Calculated properties

Crystal	Method	Remark	Clamped-ion relative permittivity	ε_static
Si0.84Sr0.16O0.364N0.984 glass	r2SCAN+rVV10	a learned potential made the glass	3.53	8.50
amorphous B44Si39Ge17 oxide	r2SCAN+rVV10	a learned potential made the glass; the cells have voids	2.16	3.69
amorphous Zr65Ba19Ti16 oxide	r2SCAN+rVV10	a learned potential made the glass	4.43	21.5
Ge30As12Sb13Te45 glass	r2SCAN+rVV10	a learned potential made the glass	19.7	35.1
amorphous Ge23Sb11Se66	r2SCAN+rVV10	a learned potential made the glass	6.99	11.6
amorphous Sn65Ge22Zn13 oxide	r2SCAN+rVV10	a learned potential made the glass	3.97	13.1
(HfO2)0.942(Al2O3)0.058 glass	r2SCAN+rVV10	a learned potential made the glass	4.18	17.9
(Ta2O5)0.708(La2O3)0.179(ZnO)0.113 glass	r2SCAN+rVV10	a learned potential made the glass	4.16	19.6
amorphous As44Ge16P7Se33	r2SCAN+rVV10	a learned potential made the glass	10.1	14.5
Ge42Te20S38 glass	r2SCAN+rVV10	a learned potential made the glass	9.29	18.0
amorphous Si87Al13 oxynitride with 43% N	r2SCAN+rVV10	a learned potential made the glass	3.00	6.28
amorphous Zn69Sn24Al7 oxide	r2SCAN+rVV10	a learned potential made the glass	4.12	13.7
(ZnO)0.745(SnO2)0.191(In2O3)0.064 glass	r2SCAN+rVV10	a learned potential made the glass	4.35	13.8
amorphous Hf31Zr24Mg23Al22 oxide	r2SCAN+rVV10	a learned potential made the glass	3.88	17.0
Si0.78B0.13Ca0.09O1.581N0.176 glass	r2SCAN+rVV10	a learned potential made the glass	2.42	5.02
amorphous Si59Sr33Ca8 oxide	r2SCAN+rVV10	a learned potential made the glass	2.60	8.41
Si0.73Al0.27O0.541N0.883 glass	r2SCAN+rVV10	a learned potential made the glass	3.47	7.93
(TiO2)0.789(Nb2O5)0.114(SiO2)0.069(La2O3)0.029 glass	r2SCAN+rVV10	a learned potential made the glass	5.03	27.1
(SnO2)0.72(SiO2)0.28 glass	r2SCAN+rVV10	a learned potential made the glass	3.57	10.9
(SiO2)0.606(B2O3)0.187(Al2O3)0.103(GeO2)0.103 glass	r2SCAN+rVV10	a learned potential made the glass	2.23	4.38
(ZnO)0.622(GeO2)0.267(In2O3)0.111 glass	r2SCAN+rVV10	a learned potential made the glass	3.91	13.4
(Al2O3)0.527(SiO2)0.473 glass	r2SCAN+rVV10	a learned potential made the glass	2.62	7.86
amorphous Ta52Ba19Ti17Nb12 oxide	r2SCAN+rVV10	a learned potential made the glass	4.08	20.0
Ge32Sb27Se41 glass	r2SCAN+rVV10	a learned potential made the glass	16.5	29.4